Computed values

## tetragonal FeGa5 (I4/mcm), Pt_Fe, 1 out of 8
GGA-PBEsol results
substitution energy: -1.27 eV

## HfTi2GeO8 (Cm), Bi substituting for Ti (5-fold site), 1 in 6
r²SCAN results
theoretical widest gap near the Fermi level: 1.503 eV
theoretical gap between filled and empty levels: 0.466 eV

## MgTiPt6 (P4/mmm), neutral Mg vacancy, 32-atom cell
OFR2 results
density of states within about 0.4 eV of the Fermi level: 0.685 states/eV per atom

## triclinic La6IrP2Se3 (P-1), neutral La_i, supercell of 36 atoms
SOGGA results
density of states within about 0.4 eV of the Fermi level: 0.517 states/eV per atom

## monoclinic BaSrTa2N2O4 (Cm)
GGA-PBEsol results
volume: 13.4 Å³/atom

## CaZn2AlSi (Imm2), (100) surface, 12.0 Å film
r²SCAN results
work function: 3.98 eV

## Ni3Fe (P4/nmm)
r²SCAN results
density of states within about 0.2 eV of the Fermi level: 1.032 states/eV per atom
spin polarisation near the Fermi level: -71.65 %
largest spin moment on one atom: 2.884 μB
expt.: Ni3Fe (Cu3Au type, Pm-3m): ordered moment 2.97 μB (for Fe, ordered, neutron diffraction)

## InGa2N2As (Imm2), (010) surface, 3.6 Å film
MACE-MPA-0 (machine-learned potential) results
surface energy: 0.43 J/m2

## rhombohedral GaAl4As2Sb3 (R3m), Zn_Ga, 25% Zn doping
HSE06 results
theoretical gap between filled and empty levels: 0.000 eV

## cubic NaCaCrH6 (F-43m), Mn_Cr, 1 out of 4
LDA results
theoretical widest gap near the Fermi level: 1.151 eV
theoretical gap between filled and empty levels: 0.000 eV

## HfSiO4 (I41/amd), V substituting for Hf, 25% V
HSE06 results
theoretical widest gap near the Fermi level: 3.194 eV
theoretical gap between filled and empty levels: 3.194 eV
net spin moment of the cell: 1 μB
largest spin moment on one atom: 0.978 μB
expt.: undoped HfSiO4 (amorphous): band gap 6.0 eV

## trigonal Rh2Pt7 (P-31m), neutral V_Pt (next to 10 Pt and 2 Rh), 27-atom simulation cell, Rh-rich chemical potentials
rev-vdW-DF2 results
remark: doubtful: it includes the strain energy of another functional's geometry
formation energy: 0.89 eV

## SnTiNb2S8, two-dimensional (2D) nanosheet
GFN1-xTB (tight binding) results
density of states within about 0.4 eV of the Fermi level: 0.643 states/eV per atom

## phi-AgIn2, Ir_Ag, 1 out of 8
r²SCAN results
substitution energy: -0.59 eV

## orthorhombic BaAu2GeTe4 (I222), Si_Ge, 1 out of 4
HSE06 results
remark: doubtful: it includes the strain energy of another functional's geometry
substitution energy: -0.13 eV

## monoclinic NbSnS2Se2 (C2/m)
r2SCAN+D3(BJ) results
mean spacing of the layers: 5.954 Å

## (100)-oriented tetragonal MnPt7Ge2 surface (I4/mmm), 7.9 Å thick
r²SCAN results
work function: 5.10 eV

## (100)-oriented tetragonal HfAsP surface (P4/nmm), 10.7 Å thick
HISS results
remark: doubtful
density of states within about 0.2 eV of the Fermi level: 0.312 states/eV per atom

## (100)-oriented tetragonal Rb2CuAuCl2Br4 surface (I4/mmm), 14.8 Å thick
HISS results
theoretical band gap: 1.43 eV

## rhombohedral BaMg2Ag2Ga2 (R-3m), Al_Ga, 1 out of 8
GGA-PBEsol results
density of states within about 0.4 eV of the Fermi level: 0.536 states/eV per atom

## (10-10)-oriented hexagonal La6RuSn2 surface (P-62m), 14.5 Å thick
r²SCAN results
density of states within about 0.2 eV of the Fermi level: 1.010 states/eV per atom

## HfCuGe2 (P4/nmm), (100) surface, 3.8 Å film
HSE06 results
density of states within about 0.2 eV of the Fermi level: 0.314 states/eV per atom

## (100)-oriented tetragonal BeZn3Se4 surface (I-42m), 13.8 Å thick
WC results
remark: doubtful: it includes the strain energy of another functional's geometry
surface energy: 1.24 J/m2

## (100)-oriented tetragonal Nb7Mo surface (I4/mmm), 4.6 Å thick
GGA-PBEsol results
density of states within about 0.2 eV of the Fermi level: 1.335 states/eV per atom

## Ta3In (P4/mmm)
GGA-PBEsol results
volume: 18.3 Å³/atom

## hexagonal CoPt2 (P-62m)
HISS results
theoretical band gap: 0.00 eV

## orthorhombic Nb2NiSi2 (Immm)
r²SCAN results
formation energy: -0.77 eV/atom

## trigonal LiSrZnF6 (P312), neutral Li_i, pure-element reservoirs, 27-atom supercell
r²SCAN results
formation energy: -6.25 eV

## VMo5Ge2 (P-4m2), neutral Ge-on-Mo antisite (next to 2 V), 32-atom cell
r²SCAN results
density of states within about 0.4 eV of the Fermi level: 0.537 states/eV per atom

## orthorhombic MoSi3C4 (Pmm2), neutral V_Si (site 2 of 2), supercell of 32 atoms
HSE06 results
density of states within about 0.4 eV of the Fermi level: 0.276 states/eV per atom

## monoclinic Y3Cu7Zn2 (C2/m), neutral V_Y (16-fold site), supercell of 36 atoms
r²SCAN results
density of states within about 0.4 eV of the Fermi level: 0.534 states/eV per atom

## tetragonal CrPd14Te (P4/mmm)
PBEsol+DMFT results
largest lasting moment of a d shell in the paramagnet: 4.331 μB
largest instantaneous moment of a d shell: 4.416 μB